Simulation summary

Crystal; Space group; System; Method; Result
HgAs2; Pna21; temperature: 600, bands: hse06, carriers: electrons, doping: 19; strained cells' levels (r2SCAN, without spin-orbit coupling); electron deformation potential 4.0 eV
silicon monofluoride; P-3m1; -; r2SCAN+rVV10; ΔHf -1.8 eV/atom